Computed values

r2SCAN+rVV10//rev-vdW-DF2 run on step RuCl4* + Si* → RuCl3* + SiCl* on Ru(0001) with a preadsorbed Si coverage of 11.8 nm⁻², slab area 1.02 × 10⁻¹⁴ cm² per cell (remark: the same calculation in rev-vdW-DF2 missed its lab check on clean surfaces' barriers; the layer has a lower arrangement that the search missed; the barrier may be too high, as the path starts above the reactants' lowest state; the surface itself rearranges; a lower path, on which other bonds change too, may exist; only an estimate, as no saddle converged) finished: ΔE_TS relative to the clean surface (gas-phase reference for both) = 1.73 eV
RPBE//r2SCAN+rVV10 run on clean GaAs(110) surface, reaction PH3(g) → PH2* + H* (dissociative adsorption; PH2 goes to the Ga atom and H to the P atom) at two bonded surface atoms (bare Ga and bare P), slab model with a 1.35 nm² lateral cell (remark: not checked against measurements) finished: adsorption energy before reaction (negative if bound) = -0.21 eV, reaction energy ΔE, separated reactants → product = -0.31 eV
rev-vdW-DF2 on r2SCAN+rVV10 geometries run on single Sc adatom on a free-standing pristine 1T-HfS2 monolayer (remark: not checked against measurements; assumes that the spin changes freely) finished: E_b for penetration through the sheet, from the landing site = 2.97 eV
r2SCAN+rVV10//rev-vdW-DF2 run on Ti(CH2)/C54-TiSi2(131) (Si/Ti-terminated, axis convention a < b < c) (remark: the same calculation in rev-vdW-DF2 missed its lab check) finished: E_form (ref. Ti(s), CH4(g), H2(g)) = 0.65 eV
harmonic transition-state theory on rev-vdW-DF2 run on the reaction CH2CH(CH)O* + O* → CHCH(CH)O* + OH* on Rh(100) (remark: this method missed its lab check on barriers) finished: log10 of the forward rate constant in site⁻¹ s⁻¹ at 200 °C and unit coverages = 1.9, log10 of the forward rate constant in site⁻¹ s⁻¹ at 300 °C and unit coverages = 3.7, log10 of the forward rate constant in site⁻¹ s⁻¹ at 400 °C and unit coverages = 5.1, log10 of the reverse rate constant in s⁻¹ at 300 °C, per site at unit coverages = 4.4
LAK on r2SCAN geometries run on amorphous In-Ga-Zn-O (In:Ga:Zn = 5:1:6), O atom (bonded to 4 Zn; 2.63 Å from the defect) at interstitial H (charge -1; as H on metal; nearest metals Zn at 1.7 Å, Zn at 1.9 Å, In at 2.3 Å, Zn at 2.5 Å and Zn at 3.1 Å) (remark: such values missed their lab check; a learned potential made the glass; usually not the lowest form at this charge; includes a lasting rearrangement of the glass) finished: ¹⁷O NMR quadrupolar coupling parameter C_Q = 1.78 MHz
r2SCAN run on interstitial O in amorphous In-Ga-Zn oxide (In:Ga:Zn = 2:3:1), charge -1, with O bonded to In at 2.23 Å, In at 2.45 Å, In at 2.50 Å (remark: a learned potential made the glass) finished: net charge on that O (Bader partitioning) = -0.82 e
rev-vdW-DF2//r2SCAN+rVV10 run on FeF3 bulk (space group R-3c), etch reaction FeF3(s) + 3 CH4(g) → Fe(CH3)3(g) + 3 HF(g) (remark: only r2SCAN+rVV10 has a lab check's verdict) finished: overall reaction energy per atom removed = 6.34 eV